First-principles data

Crystal & Symmetry & System & Functional & Remark & Result \\
\hline
AlC2W3 & P63/mmc & gallium dopant on an aluminum site (Ga_Al), 25% Ga substitution & DFT (PBEsol) & - & electronic density of states near the Fermi level (within about 0.4 eV) 0.608 states/eV per atom \\
MoN4W3 & Cm & neutral nitrogen vacancy (V_N) (next to 6 W), 24-atom supercell & DFT (PBE) & - & electronic density of states near the Fermi level (within about 0.4 eV) 0.448 states/eV per atom \\
Ti3SeS2 & P-6m2 & - & revPBE & - & electronic density of states near the Fermi level (within about 0.4 eV) 0.367 states/eV per atom \\
O3SnZn & C2/m & - & PBEsol+D3 & - & electron band mass 0.15 m_e \\
Si2AsP & Cm & sheet, 1 layer & PET-OMat-S+D3(BJ) (machine-learned potential) & - & cleavage energy 0.30 J m⁻² \\
Si2TiZr & Pmc21 & neutral titanium vacancy (V_Ti), pure-element reservoirs, 32-atom supercell & DFT (PBE) & doubtful: it includes the strain energy of another functional's geometry & defect formation enthalpy ΔHf 3.42 eV \\
cubic BaSnO3 & Pm-3m & V substituting for Sn, 25% V & DFT (PBEsol) & - & net spin magnetic moment per cell 1.001 μB; highest spin magnetic moment among all atomic sites 0.948 μB \\
GeSi3 & R3m & (11-20)-oriented surface, H-terminated 5.9 Å slab & DFT (PBE) & - & excess energy per unit surface area vs. the bulk and free H2 molecules 0.175 J m⁻² \\